Computed values

formula; symmetry; functional; result
orthorhombic CrWO4; No. 65; HSE; calculated direct gap Eg^dir 1.59 eV
cubic YAgAu4; No. 216; r²SCAN; "NN Au–Au separation 2.74 Å; minimum silver–gold bond distance d_min 3.22 Å; minimum yttrium–gold bond distance d_min 3.22 Å"